Calculated properties

1. chlorinated α-Al2O3(0001) (5.1 nm⁻² terminal Cl, 5.1 nm⁻² μ-OH), reaction O-H* + ZrCp(NMe2)3 → O-Zr(C5H5)(NMe2)2* + HNMe2 (first ligand exchange), surface supercell of 1.37 nm²: r²SCAN+rVV10 (remark: this method missed its lab check on barriers; a higher saddle may lie on the way; a lower path may exist; the saddle covers only a later part of the step) energy barrier measured from an intermediate 4.51 eV, saddle-point energy relative to the separated reactants 1.73 eV
2. clean rutile SnO2(110), ordered monolayer of the carboxylic acid C8H8O2 (R-COOH → RCOO* + H*, R = benzyl, H* on a surface anion), surface density 2.33 molecules per nm², 1 in each cell: r²SCAN+rVV10 on rev-vdW-DF2 geometries (remark: this kind of calculation missed its lab check; sensitive to the slab's thickness; such changes were mostly too negative) surface-dipole contribution to the work function change on coating (vacuum-level step, no band bending) -2.26 eV
3. the reaction RhH(PF3)4* → RhH(PF3)3* + PF3* on Rh(111) precovered with 7.6 H per nm², 1.57 nm² cell: harmonic transition-state theory on r²SCAN+rVV10//rev-vdW-DF2 (remark: the same calculation in rev-vdW-DF2 missed its lab check on clean surfaces' barriers; the slab's lower magnetic state isn't used; may be too fast, as any rise to the separated fragments isn't counted) base-10 logarithm of the forward reaction rate constant in s⁻¹ at 200 °C 12.2, base-10 logarithm of the forward reaction rate constant in s⁻¹ at 300 °C 12.2, base-10 logarithm of the forward reaction rate constant in s⁻¹ at 400 °C 12.3, base-10 logarithm of the reaction probability per incident gas molecule at 300 °C, if not blocked by the layer 0.0
4. LiNbO3 (space group R3c), (10-10) cleavage, LiNbO3-type structure, a corrugated cut whose sides interlock by 0.24 Å, with O outermost on one side and Li and O on the other: r2SCAN (remark: on a k-mesh that may miss the band edges) calculated Eg (rigid opening δ = 1.05 Å) 1.16 eV, calculated Eg (rigid opening δ = 1.4 Å) 0.56 eV, calculated Eg (rigid opening δ = 1.9 Å) 0.17 eV, calculated Eg (rigid opening δ = 2.6 Å) 0.10 eV, calculated Eg (rigid opening δ = 3.6 Å) 0.06 eV
5. amorphous In-Ga-Zn oxide (In:Ga:Zn = 5:1:6), O atom (neighbours Ga at 1.81 Å (which has 4 O), Zn at 1.89 Å (4 O), Zn at 1.94 Å (4 O)), defect-free, quenched sample 6, 1 eV broadening, energy scale calibrated to ZnO's measured peak: LAK with a full core hole on r²SCAN geometries (remark: such values missed their lab check; a learned potential made the glass) rising-edge energy at 0.25 Mb in the O K-edge absorption spectrum 531.98 eV, absorption-weighted mean photon energy ⟨E⟩ at the O K edge from 528 to 548 eV 538.75 eV, photon energy of the 1st of 4 absorption maxima at the oxygen K edge 535.6 eV, position of the 2nd of 4 oxygen K-edge absorption peaks 537.9 eV, position of the 3rd of 4 oxygen K-edge X-ray absorption peaks 543.1 eV, energy position of peak 4 of 4 in the O K-edge X-ray absorption near-edge structure 546.3 eV
6. GaN, B–Ca defect pair (BGa–CaGa), charge 0, spin 1/2, about Cs symmetry, nucleus: Ga with 4 N at 1.95 Å, 3.46 Å from the atom with the most spin: r²SCAN on HSE06 geometries nuclear quadrupole coupling constant (NQCC) of gallium-69 1.34 MHz, net spin within the atom's Voronoi cell -0.002 electrons
7. bond scission in HCOOH* to give HCO* and OH* on Mo(321) with a pre-existing (CH3)3CN adlayer of density 3.0 nm⁻², A = 1.67 nm²: harmonic transition-state theory on r²SCAN+rVV10//rev-vdW-DF2 (remark: the same calculation in rev-vdW-DF2 missed its lab check on clean surfaces' barriers; the layer has a lower arrangement that the search missed; counts from the reactant's rearranged layer; the top may be too high, as its layer is in a higher form than the reactant's; the search may have missed a lower arrangement of the layer) log10 of the reverse reaction rate per site in s⁻¹ at unit coverages and 300 °C -8.8
8. NaCl-type GaN with 25% Mg and 8.33% Mo substitution on the cation sublattice, zero external stress, random alloy modelled by one Ga32Mg12Mo4N48 SQS: r²SCAN+rVV10 (remark: this method missed its lab check) energy relative to the wurtzite phase 403.7 meV per formula unit
9. flat-constrained layered hexagonal Al0.67Sc0.33N with 8.33% As substitution on the anion sublattice, zero external stress, random alloy modelled by one Al32Sc16N44As4 SQS: r²SCAN+rVV10 As effective coordination number 4.9, average length of bonds to As 2.423 Å
10. amorphous In-Ga-O with In:Ga = 1:2, O atom (bonded to 2 In and 1 Ga; 3.34 Å from the defect) at interstitial H (charge -1; as H on metal; nearest metals Ga at 1.7 Å, In at 1.9 Å, Ga at 3.0 Å, Ga at 3.3 Å and In at 3.3 Å): HSE06 on r²SCAN geometries (remark: such values missed their lab check; a learned potential made the glass; usually not the lowest form at this charge) C_Q(¹⁷O) 5.77 MHz
11. H at an interstitial site in amorphous In-Ga-Sn oxide (In:Ga:Sn = 4:1:1 at. ratio), 155-atom cell, configuration 3, Fermi energy at the conduction band edge, ½H2 reference: HSE06 (remark: a learned potential made the glass; not checked against measurements) formation energy at the most stable site in charge state +1 -1.52 eV, formation energy at the most stable site in charge state -1 (hydride only at charge -1) 1.21 eV
12. bare NiAl(110), ordered monolayer of the amine C6H7N (R-NH2 → RNH2*, R = phenyl), 4.33 molecules per nm², 2 per cell: optB88-vdW on rev-vdW-DF2 geometries (remark: not checked against measurements; noisy by about 0.05 eV) bare-substrate work function 4.88 eV